Computed values

Within PBE0-D3(BJ)//ωB97X-D3(BJ), gaseous HfH2F2 (name: difluorodihydridohafnium) (remark: not checked against measurements) is found to have a vertical ionisation energy (VIE) of 11.16 eV, an IP_ad (cation rearranges during geometry optimization) of 9.27 eV, an EA_v of 0.27 eV, an adiabatic electron affinity (EA_a) of 0.36 eV and an anion vertical electron detachment energy (VEDE) of 1.09 eV.
gaseous Ir(chd) (name: (1,3-cyclohexadiene)iridium) was studied in r2SCAN-D4//ωB97X-D3(BJ) (remark: not checked against measurements), where its vertical ionisation energy (VIE) equals 6.37 eV, its adiabatic IP equals 6.17 eV, its EA_v equals 0.56 eV, its adiabatic electron affinity (EA_a) equals 0.73 eV and its anion vertical electron detachment energy (VEDE) equals 0.81 eV.